DFT results

Within SevenNet-l3i5 (machine-learned potential), v_O^× (site 2 of 4) in Cs2Li2TiO4 in P-1, #2 (supercell size: 36 atoms, reference: pure elements) is found to have an energy of formation of 5.55 eV.